tetragonal AlAg4Au5 (space group P4/mmm)
functional: LDA
remark: doubtful: it includes the strain energy of another functional's geometry
ΔEf: -0.11 eV per atom

(110) tetragonal WZrO4 surface (space group I41/amd), 3.5 Å film
functional: MS0
calculated E_gap: 0.00 eV

rhombohedral CsIBr2 (space group R-3m)
functional: PBEsol
elastic stiffness coefficient c13: 3.95 GPa
elastic stiffness coefficient c33: 23.47 GPa
elastic stiffness coefficient c44: 4.77 GPa
Poisson's ratio (Voigt–Reuss–Hill average): 0.284
polycrystalline longitudinal sound velocity: 1.964 km s⁻¹
polycrystalline shear wave velocity: 1.079 km s⁻¹

SnSi3 (space group P3m1), neutral Si vacancy (site 5 of 9), 48-atom cell
functional: PBEsol
mean density of states in a window of roughly ±0.4 eV centred on EF: 0.152 states/eV per atom